Simulation summary

Q: What does ωB97M-V//PBE0-D3(BJ) give for the gas-phase reaction Al(N(CH3)2)3 → Al(N(CH3)2)2 + N(CH3)2 (remark: not checked against measurements)?
A: The heat of reaction, ΔH, at 298 K is 397.7 kJ mol⁻¹.

Q: What does PBE0-D3(BJ) give for the gas-phase reaction TaCl5 → TaCl4 + Cl?
A: The heat of reaction, ΔH, at 298 K is 352.0 kJ mol⁻¹ and the reaction entropy at 298 K and 1 bar is 149 J/(mol K).

Q: What does r²SCAN-D4//ωB97X-D3(BJ) give for the gas-phase reaction HN(CH3)2 + cyclo[OSiH2OSiH2] → CH3N(CH3)SiH2OSiH2OH (second reactant: a molecular model of a siloxane ring of two Si; surface modeled: silica) (remark: not checked against measurements)?
A: The reaction enthalpy ΔH_r (298 K) is -88.6 kJ mol⁻¹.

Task: estimate the ωB97M-V//PBE0-D3(BJ) result for the gas-phase reaction MoCpMe(CO)3 + H2 → MoCpH(CO)3 + CH4 (remark: not checked against measurements).
Answer: ΔrH(298 K) -94.9 kJ mol⁻¹, reaction Gibbs energy, Δ_rG, at T = 298 K and p = 1 bar -105 kJ mol⁻¹, reaction Gibbs energy, Δ_rG, at T = 500 K and p = 1 bar -111 kJ mol⁻¹ and reaction Gibbs energy, Δ_rG, at T = 700 K and p = 1 bar -116 kJ mol⁻¹

Q: What does CCSD(T)//ωB97X-D3(BJ) give for the formation of Mo(OH)2F2 from MoO2F2 and H2 via gas-phase addition (remark: not checked against measurements)?
A: The reaction enthalpy ΔH_r (298 K) is 83.8 kJ mol⁻¹.

Q: What does PBE0-D3(BJ)//ωB97X-D3(BJ) give for the gas-phase reaction MoCl5 + Si(CH3)(OSiH3)3 → Mo(CH3)Cl4 + SiCl(OSiH3)3 (second reactant: a molecular model of a methyl; surface modeled: a low-k organosilicate) (remark: not checked against measurements)?
A: The reaction enthalpy ΔH_r (298 K) is -7.3 kJ mol⁻¹.

Q: What does PBE0-D3(BJ)//ωB97X-D3(BJ) give for the insertion SiH3CH3(g) + SiH2(g) → CH3SiH2SiH3(g)?
A: The reaction enthalpy ΔH_r (298 K) is -245.8 kJ mol⁻¹.

Task: estimate the ωB97M(2)//PBE0-D3(BJ) result for the gas-phase reaction Sc(Me-amd)3 → Sc(CH3NC(CH3)NCH2)(Me-amd) + HMe-amd (HMe-amd: N,N'-dimethylacetamidine, Me-amd: N,N'-dimethylacetamidinate) (remark: not checked against measurements).
Answer: heat of reaction, ΔH, at 298 K 303.4 kJ mol⁻¹

Task: estimate the CCSD(T)//ωB97X-D3(BJ) result for Al(CH3)2Cl + SiH3N(CH3)2 → Al(N(CH3)2)(CH3)Cl + SiH3CH3 (ligand exchange, gas phase) (remark: not checked against measurements).
Answer: reaction enthalpy ΔH_r (298 K) -45.5 kJ mol⁻¹

Task: estimate the CCSD(T)//ωB97X-D3(BJ) result for WO2Cl2 + HCOOH → WO2(HCOO)Cl + HCl (gas-phase protonolysis) (remark: the same calculation in ωB97M-V missed its lab check on transition metals' reaction enthalpies).
Answer: reaction enthalpy ΔH_r (298 K) 7.5 kJ mol⁻¹

Q: What does RPBE//PBE0-D3(BJ) give for the gas-phase reaction Hf(CH3O)(MeCp)2(CH3) → Hf(HCHO)(MeCp)2 + CH4 (remark: not checked against measurements)?
A: The heat of reaction, ΔH, at 298 K is 63.5 kJ mol⁻¹.

Q: What does optB88-vdW//PBE0-D3(BJ) give for the gas-phase reaction Al(C2H5)3 → Al(C2H5)2 + C2H5 (remark: not checked against measurements)?
A: The heat of reaction, ΔH, at 298 K is 297.9 kJ mol⁻¹.

Task: estimate the PBE0-D3(BJ) result for the gas-phase reaction TiI4 + HF → TiFI3 + HI (remark: not checked against measurements).
Answer: ΔrH(298 K) -22.1 kJ mol⁻¹ and reaction entropy at 298 K and 1 bar 23 J/(mol K)

Q: What does ωB97M(2)//PBE0-D3(BJ) give for the gas-phase reaction HfF3 → HfF2 + F (remark: not checked against measurements)?
A: The heat of reaction, ΔH, at 298 K is 643.0 kJ mol⁻¹.

Q: What does r²SCAN-D4//PBE0-D3(BJ) give for the gas-phase reaction CH3CH(CH3)CH(CH3)CH3 → CH3CH(CH3)CHCH3 + CH3 (remark: not checked against measurements)?
A: The heat of reaction, ΔH, at 298 K is 322.5 kJ mol⁻¹.

Task: estimate the optB88-vdW//PBE0-D3(BJ) result for the gas-phase reaction CH3CH(CH3)NHCCH → CH3CHCH2 + CHCNH2 (remark: not checked against measurements).
Answer: heat of reaction, ΔH, at 298 K 75.6 kJ mol⁻¹

Q: What does ωB97M-V//PBE0-D3(BJ) give for the gas-phase reaction ZrCp2(OtBu)2 → ZrCp2(OH)(OtBu) + Me2C=CH2 (remark: not checked against measurements)?
A: The ΔrH(298 K) is 74.1 kJ mol⁻¹, the reaction Gibbs energy, Δ_rG, at T = 298 K and p = 1 bar is 18 kJ mol⁻¹, the reaction Gibbs energy, Δ_rG, at T = 500 K and p = 1 bar is -23 kJ mol⁻¹ and the reaction Gibbs energy, Δ_rG, at T = 700 K and p = 1 bar is -64 kJ mol⁻¹.

Task: estimate the ωB97M-V//ωB97X-D3(BJ) result for the vapor-phase conversion of Ni(CH2CHCH2)2 and BH3 into NiH(CH2CHCH2) and BH2CH2CHCH2 by exchange of ligands (remark: not checked against measurements).
Answer: reaction enthalpy ΔH_r (298 K) 112.9 kJ mol⁻¹, free enthalpy of reaction Δ_rG at 100 °C and 1 bar 93.4 kJ mol⁻¹, free enthalpy of reaction Δ_rG at 200 °C and 1 bar 88.2 kJ mol⁻¹, free enthalpy of reaction Δ_rG at 300 °C and 1 bar 83.1 kJ mol⁻¹ and free enthalpy of reaction Δ_rG at 400 °C and 1 bar 78.0 kJ mol⁻¹

Q: What does ωB97M-V//PBE0-D3(BJ) give for the gas-phase reaction AlH3 + H2S → AlH2(SH) + H2 (remark: not checked against measurements)?
A: The ΔrH(298 K) is -103.0 kJ mol⁻¹, the reaction Gibbs energy, Δ_rG, at T = 298 K and p = 1 bar is -99 kJ mol⁻¹, the reaction Gibbs energy, Δ_rG, at T = 500 K and p = 1 bar is -97 kJ mol⁻¹ and the reaction Gibbs energy, Δ_rG, at T = 700 K and p = 1 bar is -96 kJ mol⁻¹.

Q: What does ωB97M(2)//PBE0-D3(BJ) give for the gas-phase reaction In(NEtMe)3 → InH(NEtMe)2 + MeN=CHMe (remark: not checked against measurements)?
A: The ΔrH(298 K) is 69.9 kJ mol⁻¹.

Task: estimate the PW6B95-D3(BJ)//ωB97X-D3(BJ) result for the gas-phase protolysis Ir(acac)(cod) + HCl → Ir(cod)Cl + Hacac (Hacac: acetylacetone (enol), acac: acetylacetonate, cod: 1,5-cyclooctadiene) (remark: the same calculation in ωB97M-V missed its lab check on transition metals' reaction enthalpies).
Answer: reaction enthalpy ΔH_r (298 K) 59.7 kJ mol⁻¹

Task: estimate the rev-vdW-DF2//PBE0-D3(BJ) result for the gas-phase reaction CH3C(CH2)CCH → CH2CCCH + CH3.
Answer: heat of reaction, ΔH, at 298 K 354.6 kJ mol⁻¹

Task: estimate the PBE0-D3(BJ) result for the gas-phase reaction WOCl2 → WOCl + Cl (remark: a ground state's spin is unsure).
Answer: heat of reaction, ΔH, at 298 K 449.0 kJ mol⁻¹ and reaction entropy at 298 K and 1 bar 132 J/(mol K)

Task: estimate the ωB97M(2)//PBE0-D3(BJ) result for the gas-phase reaction SiH3(NSi2H6) + HF → SiH2F(NSi2H6) + H2 (NSi2H6: disilylamido).
Answer: ΔrH(298 K) -136.1 kJ mol⁻¹

Task: estimate the CCSD(T)//PBE0-D3(BJ) result for the gas-phase reaction SiF2(CH3)2 → SiF2CH3 + CH3.
Answer: heat of reaction, ΔH, at 298 K 408.9 kJ mol⁻¹

Task: estimate the r²SCAN-D4//ωB97X-D3(BJ) result for the gas-phase reaction RuO4 + SiCl(OSiH3)3 → RuO3(OSi(OSiH3)3)Cl (second reactant: a molecular model of a chloride; surface modeled: silica) (remark: not checked against measurements; a species has a lower, rearranged form).
Answer: reaction enthalpy ΔH_r (298 K) 75.5 kJ mol⁻¹

Task: estimate the ωB97M(2)//PBE0-D3(BJ) result for the gas-phase reaction GaMe2(NHEt) → GaHMe2 + HN=CHMe (remark: not checked against measurements).
Answer: ΔrH(298 K) 141.1 kJ mol⁻¹

Q: What does ωB97M-V//ωB97X-D3(BJ) give for Pt(CH3)2 + N2O → PtO(CH3)2 + N2 (O transfer, gas phase) (remark: this method missed its lab check on transition metals' reaction enthalpies)?
A: The reaction enthalpy ΔH_r (298 K) is -87.5 kJ mol⁻¹, the free enthalpy of reaction Δ_rG at 100 °C and 1 bar is -86.5 kJ mol⁻¹, the free enthalpy of reaction Δ_rG at 200 °C and 1 bar is -86.6 kJ mol⁻¹, the free enthalpy of reaction Δ_rG at 300 °C and 1 bar is -87.0 kJ mol⁻¹ and the free enthalpy of reaction Δ_rG at 400 °C and 1 bar is -87.5 kJ mol⁻¹.

Q: What does optB88-vdW//PBE0-D3(BJ) give for the gas-phase reaction CH3N(CH3)CH2CHNCH3 → HN(CH3)2 + CH3NCCH2 (remark: not checked against measurements)?
A: The heat of reaction, ΔH, at 298 K is 83.7 kJ mol⁻¹.

Q: What does ωB97M(2)//PBE0-D3(BJ) give for the gas-phase reaction SiCl3OCH(CH2N(CH3)2)(CH3) → CH3N(CH3)CH2C(CH3)O + SiHCl3 (remark: not checked against measurements)?
A: The heat of reaction, ΔH, at 298 K is 177.1 kJ mol⁻¹.

Q: What does r²SCAN-D4//PBE0-D3(BJ) give for the gas-phase reaction GeCl3(NHiPr) → GeCl3(NH2) + propene (remark: not checked against measurements)?
A: The ΔrH(298 K) is 72.7 kJ mol⁻¹.

Q: What does CCSD(T)//ωB97X-D3(BJ) give for the gas-phase reaction HF + Si(OH)3(Si(OH)3) → SiH(OH)3 + SiF(OH)3 (second reactant: a molecular model of an oxygen vacancy, which is an Si-Si bond; surface modeled: silica) (remark: not checked against measurements)?
A: The reaction enthalpy ΔH_r (298 K) is -179.9 kJ mol⁻¹.